Computed values

crystal, symmetry, system, functional, remark, computed energy gap [eV]
(10-10) Y2MnGa3 surface, P63/mmc, t_film = 9.5 Å, PBEsol+DMFT, -, 0.00
HfTi2Fe3Rh3Ga3, Imm2, -, OFR2, -, 0.00
(110) TaMn4Al3 surface, P4/mmm, t_film = 10.6 Å, HSE06, -, 0.00
CoAs2O6, P-31m, "(11-20) surface, 4.8 Å film", HISS, not the ground state, 4.57
Ir2CoAl, -, "film with its surfaces parallel to the (11-20) planes, ~8 Å thick, outermost Al replaced by Cu", PBEsol, -, 0.00
Ti2CoNiPt4Al4, Cm, -, HSE06, -, 0.00
(101) Ta5Mo4Pt surface, P4/mmm, t_film = 9.5 Å, HISS, -, 0.00
TiAuAl, F-43m, -, PBEsol+DMFT, -, 0.65
FrNbF6, R-3, "(11-20) surface, 4.1 Å film", HSEsol, -, 7.59
CdInPSe, -, "film with its surfaces parallel to the (11-20) planes, ca. 8 Å thick, in the ordered crystal's own setting, outermost P sites occupied by Sb", HSE06, -, 1.99
(010) La4N2SSe2 surface, C2/m, t_film = 6.0 Å, GAM, doubtful: the gap is so narrow that the bands may be crossed or inverted, 0.03
(100) Ba4As2O surface, I4mm, t_film = 10.1 Å, HSE06, -, 0.91
ScMoO2, R-3m, "(11-20) surface, 9.1 Å film", PBEsol, doubtful: the cell isn't fully relaxed, 0.00
Ba2Cu2CoO2Se2, I4/mmm, -, PBEsol, -, 0.00
(100) B2NP surface, Pmn21, t_film = 7.2 Å, HSE06, -, 2.51
(010) AuAg3 surface, C2/m, t_film = 5.7 Å, HSE06, -, 0.00